DFT results

| Crystal | Space group | System | Functional | Remark | Result | observed |
|---|---|---|---|---|---|---|
| trigonal PtPd₂Te₃Se₃ | P3m1, trigonal | neutral Te-on-Pt antisite (Te_Pt), 36-atom supercell | r2SCAN | - | average DOS within approximately ±0.4 eV of the Fermi level 0.386 states/eV per atom | - |
| PtNi2Sn4 | R-3m | neutral Pt-on-Sn antisite (10-fold site), 28-atom cell | PBEsol | - | average DOS within approximately ±0.4 eV of the Fermi level 0.431 states/eV per atom | - |
| orthorhombic TaNb₂ | Cmmm, orthorhombic | neutral Ta-on-Nb antisite (Ta_Nb) (next to 4 Nb and 4 Ta), 24-atom supercell | r2SCAN | - | average DOS within approximately ±0.4 eV of the Fermi level 1.318 states/eV per atom | - |
| spinel MgV₂O₄ | - | Ru atom occupying a Mg lattice site (Ru_Mg), 1 out of 4 | optB88-vdW | not the ground state; doubtful | average DOS within approximately ±0.4 eV of the Fermi level 0.696 states/eV per atom; spin polarization around the Fermi energy 72.94 %; total spin moment per cell 11.65 μ_B; maximum spin magnetic moment on a single atom 2.271 μ_B | - |
| Co5PtAl6 | Cmmm | - | HSE06 | - | average DOS within approximately ±0.4 eV of the Fermi level 0.296 states/eV per atom; spin polarization around the Fermi energy -6.23 %; maximum spin magnetic moment on a single atom 1.153 μ_B | - |
| trigonal Co₇Ag₅Cu₂ | P3m1, trigonal | - | TASK | - | average DOS within approximately ±0.4 eV of the Fermi level 0.579 states/eV per atom; spin polarization around the Fermi energy -57.62 %; maximum spin magnetic moment on a single atom 2.024 μ_B | - |
| cubic WCrMn₄ | F4̄3m, cubic | neutral Mn-on-W antisite (Mn_W), 24-atom supercell | r2SCAN | doubtful | average DOS within approximately ±0.4 eV of the Fermi level 1.091 states/eV per atom; spin polarization around the Fermi energy 13.11 %; total spin moment per cell 2.788 μ_B; maximum spin magnetic moment on a single atom 3.533 μ_B | - |
| tetragonal Ti₂NbSn | P4₂/mmc, tetragonal | Hf atom occupying a Nb lattice site (Hf_Nb), 1 out of 8 | SOGGA11 | - | average DOS within approximately ±0.4 eV of the Fermi level 1.393 states/eV per atom | - |
| monoclinic Ir₂Rh₃Pt₂ | C2/m, monoclinic | - | r2SCAN | - | average DOS within approximately ±0.4 eV of the Fermi level 1.293 states/eV per atom; Voigt–Reuss–Hill shear modulus 157.4 GPa; Young's modulus (Voigt–Reuss–Hill average) 403.1 GPa; Poisson's ratio from the Hill-averaged bulk and shear moduli 0.281; longitudinal wave velocity of the polycrystalline aggregate 5.355 km/s; aggregate shear-wave velocity V_S 2.958 km/s | - |
| monoclinic Sn₆Ge₁₄As | Cm, monoclinic | close dopant pair | vdW-DF-cx | - | average DOS within approximately ±0.4 eV of the Fermi level 0.130 states/eV per atom | - |
| tetragonal Zr₂RuPd | P4/mmm, tetragonal | neutral Ru-on-Zr antisite (Ru_Zr), 32-atom supercell | PBEsol | - | average DOS within approximately ±0.4 eV of the Fermi level 0.747 states/eV per atom | - |
| tetragonal Ca₂InGaN₂ | P4mm, tetragonal | neutral Ga-on-N antisite (Ga_N) (next to 1 Ga), 24-atom supercell | HISS | - | average DOS within approximately ±0.4 eV of the Fermi level 0.161 states/eV per atom | - |
| La2Ir3PdAl4 | P-4m2 | - | HSE06 | - | average DOS within approximately ±0.4 eV of the Fermi level 0.500 states/eV per atom | - |
| Ti2Ni2GeSi | Pmc21 | - | LDA | - | average DOS within approximately ±0.4 eV of the Fermi level 0.558 states/eV per atom | - |
| monoclinic Gd₃SbO₃ | C2/m, monoclinic | Ba atom occupying a Gd lattice site (Ba_Gd) (site 2 of 3), dopant: Ba, 8.33% | r2SCAN | not the ground state | average DOS within approximately ±0.4 eV of the Fermi level 0.066 states/eV per atom; spin polarization around the Fermi energy -4.85 %; maximum spin magnetic moment on a single atom 6.925 μ_B | - |
| tetragonal ScAl₂Si | I4̄m2, tetragonal | neutral Al-on-Si antisite (Al_Si), 36-atom supercell | HSE06 | - | average DOS within approximately ±0.4 eV of the Fermi level 0.310 states/eV per atom | - |
| orthorhombic Hf₄PtGa₃ | Pmm2, orthorhombic | - | r2SCAN | - | average DOS within approximately ±0.4 eV of the Fermi level 0.521 states/eV per atom | - |
| Hf3ZrSb2As2 | P3m1 | neutral Hf-on-Zr antisite, 32-atom cell | r²SCAN+D3(BJ)-ATM+SOC | - | average DOS within approximately ±0.4 eV of the Fermi level 0.273 states/eV per atom | - |
| orthorhombic Sc₂IrPtIn₄ | Amm2, orthorhombic | neutral Ir-on-In antisite (Ir_In) (12-fold site), 24-atom supercell | r2SCAN | - | average DOS within approximately ±0.4 eV of the Fermi level 0.462 states/eV per atom | - |
| hexagonal Ni₃N | - | neutral native N interstitial (Nᵢ), 24-atom supercell | v2-sregTM | - | average DOS within approximately ±0.4 eV of the Fermi level 0.584 states/eV per atom | - |
| orthorhombic Pt₂NiCu₅ | Pbam, orthorhombic | neutral Cu-on-Pt antisite (Cu_Pt), 32-atom supercell | HISS | - | average DOS within approximately ±0.4 eV of the Fermi level 0.332 states/eV per atom | - |
| tetragonal TiNbNi₂Si₄ | P4mm, tetragonal | Ge atom occupying a Si lattice site (Ge_Si) (site 2 of 3), 1 out of 16 | HSE06 | - | average DOS within approximately ±0.4 eV of the Fermi level 0.490 states/eV per atom | - |
| tetragonal MgRh₂Si | P4/mmm, tetragonal | Hg atom occupying a Mg lattice site (Hg_Mg), 1 out of 8 | optB86b-vdW | - | average DOS within approximately ±0.4 eV of the Fermi level 0.310 states/eV per atom | - |
| orthorhombic Mo₄Al₃SiGe₄ | Imm2, orthorhombic | - | HSE06 | - | average DOS within approximately ±0.4 eV of the Fermi level 0.414 states/eV per atom | - |
| AuCu3Sn2Bi2 | P3m1 | neutral Au-on-Cu antisite (next to 1 Au, 1 Cu and 6 Sn), 32-atom cell | PBEsol | - | average DOS within approximately ±0.4 eV of the Fermi level 0.401 states/eV per atom | - |
| monoclinic Ca₃Pd₈Au | Cm, monoclinic | neutral Pd-site vacancy (V_Pd) (site 1 of 4), 36-atom supercell | r²SCAN+SOC | - | average DOS within approximately ±0.4 eV of the Fermi level 0.548 states/eV per atom | - |
| YScPt | P31m | Zr substituting for Y, 1 in 9 | HSE06 | - | average DOS within approximately ±0.4 eV of the Fermi level 0.692 states/eV per atom | - |
| 1T-PdTe₂ | - | Ir atom occupying a Pd lattice site (Ir_Pd), 1 out of 9 | r²SCAN+SOC | - | average DOS within approximately ±0.4 eV of the Fermi level 0.430 states/eV per atom | - |
| Heusler MnCo₂Si | Fm3̄m, cubic | - | r2SCAN | - | average DOS within approximately ±0.4 eV of the Fermi level 0.308 states/eV per atom; spin polarization around the Fermi energy 84.89 %; maximum spin magnetic moment on a single atom 3.150 μ_B | ordered moment = 3.57 μB (Heusler, for Mn) |
| tetragonal BaPd₂SnSb | P4/nmm, tetragonal | neutral Sn-site vacancy (V_Sn), 30-atom supercell | PBEsol | - | average DOS within approximately ±0.4 eV of the Fermi level 0.589 states/eV per atom | - |
| trigonal YSb₄Te₇ | P3̄m1, trigonal | neutral interstitial H atom (Hᵢ), 36-atom supercell | r²SCAN+D3(BJ) | - | average DOS within approximately ±0.4 eV of the Fermi level 0.334 states/eV per atom | - |
| Hf2ZrNbS8 | Pm | - | rVV10 | - | average DOS within approximately ±0.4 eV of the Fermi level 0.335 states/eV per atom | - |